compound; symmetry; case; functional; remark; surface energy [J/m2]
Ga3Al2P5; R3m; (11-20) surface, 7.8 Å film; WC; doubtful: it includes the strain energy of another functional's geometry; 0.94
tetragonal Pb2Rh; I4/mcm; (101) slab, 8.9 Å slab; SevenNet-l3i5 (machine-learned potential); -; 0.47